compound & space group & case & functional & remark & result \\
\hline
tetragonal SrAuF4 & I4/mcm & neutral Au_i, supercell of 24 atoms & r2SCAN & - & greatest distance moved by any host atom 2.269 Å \\
monoclinic Sn2Ge6SeS3Te4 & Pm & - & PBEsol & doubtful: the gap is so narrow that the bands may be inverted & electron band mass 0.16 m₀ \\